ordered HgS$_{0.5}$Se$_{0.5}$ (space group #156) was studied in GGA-PBEsol, where its formation enthalpy equals -0.18 eV atom⁻¹.
In$_3$Ga$_4$P$_6$As (space group #8) was studied in optB88-vdW (remark: doubtful: it includes the strain energy of another functional's geometry), where its formation enthalpy equals -0.29 eV atom⁻¹.
Within GGA-PBEsol, ordered Ba$_{0.5}$Sr$_{1.5}$Cd$_2$Bi$_2$S (space group #38) is found to have a density of states within about 0.4 eV of the Fermi energy of 0.349 states/eV per atom.
C$_{26}$H$_{18}$N$_4$Ni (space group #36) (P = 3 GPa) was studied in TM, where its CBM effective mass equals 2.08 m_0.
Within GGA-PBEsol, Sn2Zn3Te2O3 (space group P1) is found to have a reciprocal of the direction-averaged inverse hole effective mass of 0.267 m_0, a G$_{Hill}$ of 18.22 GPa, a Hill-averaged Young's modulus of 48.53 GPa, a Poisson's ratio (Hill) of 0.332 and an aggregate compressional wave velocity V$_P$ of 3.443 km s⁻¹.
Within HSE, AgCuCl$_6$ (space group #148) (P = 1.5 GPa) (remark: doubtful) is found to have a calculated E$_g$^dir of 0.587 eV.
Au2CdTe2 (space group P21/m) was studied in PET-OMat-S (machine-learned potential), where its average volume per atom equals 25.2 Å³ per atom.
Fe$_6$GaTl (space group #123) was studied in DFT-LDA, where its average volume per atom equals 12.2 Å³ per atom.
Within HSE, Na$_2$Li$_2$TaO$_4$ (space group #12) (remark: doubtful: a missing or small moment may come from starting with too little spin, or none) is found to have a density of states within about 0.2 eV of the Fermi energy of 0.184 states/eV per atom.
Zr$_2$CoNiSi$_2$ (space group #12) (+0.75% [100] uniaxial strain) was studied in PET-OMat-S (machine-learned potential), where its elastic strain energy equals 0.547 meV per atom and its uniaxial stress (+ tensile, − compressive) equals 1.647 GPa.
ScLiHfSe$_4$ (space group #74) was studied in MACE-MPA-0+D3(BJ) (machine-learned potential), where its lowest optical phonon frequency at Γ (imaginary shown as negative) equals 42.57 1/cm.
Sn (space group #12) was studied in BEEF-vdW, where its density of states within about 0.2 eV of the Fermi energy equals 0.070 states/eV per atom.